Simulation summary

At the HSE06 on r2SCAN geometries level, a Ga atom (bonded to 4 O; 3.44 Å from the defect) at an O vacancy holding one H (charge +1; as H on metal; the missing O was bonded to 3 In and 1 Zn; nearest metals Zn at 1.9 Å, In at 2.0 Å, In at 2.4 Å, In at 2.4 Å and Ga at 3.5 Å) in amorphous InGaZnO4 (remark: such values missed their lab check; a learned potential made the glass) shows a C_Q (e²qQ/h) of ⁷¹Ga of 12.4 MHz.